Calculated properties

Crystal  Symmetry  System  Theory  Remark  Result
Mg5CdS6  C2/m, no. 12  point defect Li(Mg), Wyckoff position 4g (0, 0.33, 0)  r²SCAN with HSE06 band edges  further charges may be stable  transition level (1+/1-) above Ev 0.19 eV; transition level (1+/1-) below Ec 2.87 eV
Ba2YInTe5(010) surface  Cmc2_1, no. 36  outermost layer Te, subsurface Te, from the bulk band edges  r²SCAN+rVV10  -  ionization potential 5.59 eV
m-hafnium(IV) oxide  -  nearest-neighbor La(Hf)–V(O) pair  PBE0  at or just beyond a band edge in HSE06  triple acceptor level (2-/3-) above Ev 6.13 eV; triple acceptor level (2-/3-) below Ec 0.32 eV
Ba(PF6)F  P-1, no. 2  point defect Ho(Ba), growth conditions giving the lowest defect formation energy  r²SCAN with HSE06 band edges  -  charge-state +1 formation energy (EF at the VB maximum) -3.05 eV; charge-state 0 formation energy (EF at the VB maximum) 3.01 eV; charge-state -1 formation energy (EF at the VB maximum) 7.95 eV
KCuZrS3  Cmcm, no. 63  point defect Mg(Cu)  r²SCAN with HSE06 band edges  -  donor level (1+/0) above Ev 1.47 eV; donor level (1+/0) below Ec 0.02 eV
CuAu-ordered Ga2SbAs  -  point defect O(Sb)  r²SCAN+rVV10 with HSE06 band edges  further charges may be stable  transition level (1+/1-) above Ev 0.05 eV; transition level (1+/1-) below Ec 0.61 eV
CaFeO2Cl(20-1) surface  C2/m, no. 12  outermost layer OCl, subsurface Fe  r²SCAN+U  -  surface energy σ 0.66 J m-2
digallium trisulfide  Imm2, no. 44  point defect S(i), growth conditions giving the lowest defect formation energy  r²SCAN with HSE06 band edges  further charges may be stable  charge-state 0 formation energy (EF at the VB maximum) 1.61 eV; charge-state -1 formation energy (EF at the VB maximum) 4.26 eV; charge-state -2 formation energy (EF at the VB maximum) 6.04 eV